Simulation summary

wurtzite CdS, Oᵢ center | DD-RSH-CAM | distance from the O atom to its nearest neighbour, S (charge +1): 1.54 Å | distance from the O atom to its nearest neighbour, S (charge 0): 1.60 Å